PBE run on Al1 In6 (C2/m) finished: density of states within about 0.2 eV of the Fermi level = 0.455 states/eV per atom
PBE run on Mn2AlSb, (100) film, about 10 Å thick (on the ordered crystal's own axes), with As for the outermost Sb finished: calculated band gap = 0.00 eV
PET-OMat-S (machine-learned potential) run on As2 Au1 Co1 (P-3m1), neutral Au antisite on the Co site (Au_Co), 36-atom cell, μi = μi(pure element) finished: defect formation energy = 1.38 eV
rev-vdW-DF2 run on Pb3 S2 Se1(11-20) surface (P-3m1), t_film = 6.3 Å finished: calculated band gap = 0.00 eV
rev-vdW-DF2 run on α-SnO (P4/nmm), 2D form, 4 ML finished: mean distance to the nearest neighbour = 2.245 Å, height between the outermost atoms = 17.02 Å, mean spacing of the layers = 4.890 Å
PBEsol run on Mg1 N6 Si3 Zn2 (P31m) (remark: doubtful: it includes the strain energy of another functional's geometry) finished: energy of formation = -0.68 eV/atom
PBE run on As1 Co1 Rh1(010) surface (Pnma), t_film = 5.7 Å finished: surface energy = 1.48 J/m2
PBEsol run on Hf1 Mo1 N2(11-20) surface (P-6m2), t_film = 5.9 Å finished: surface energy = 2.48 J/m2